Compound	Symmetry	System	Theory	E$_{vac}$ − E$_F$ [eV]
hexagonal LaPd$_2$Ga$_3$	P6/mmm	(10$\bar{1}$1)-oriented surface, outermost layer half a plane of Pd, subsurface Ga	r2SCAN	4.4
cubic Ho$_4$NiGa$_{12}$	Im$\bar{3}$m	(100)-oriented surface, outermost layer half a plane of Ga, subsurface NiGa$_8$	r2SCAN	4.3